DFT results

According to r2SCAN+U, KFe4O7 (space group P312) (element: K) has a mean binding energy of K in the voids of 3.25 eV per atom, a mean voltage on filling with K of 3.25 V, a swelling on filling with K of 2.5 %, an energy above rivals once filled with K of -8 meV per atom and a size of the change of volume for each K atom added of 3.9 Å³.